Computed values

pristine Si₀.₅Ge₀.₅(100) with tilted dimers in a p(2×2) arrangement, reaction Si3H8 → SiH(SiH3)2* + H*, cell footprint 1.22 nm² by r²SCAN+rVV10 (remark: one random arrangement of the alloy) -> final-state (FS) bond length of the new Si–Ge bond 2.39 Å, final-state (FS) bond length of the new H–Si bond 1.49 Å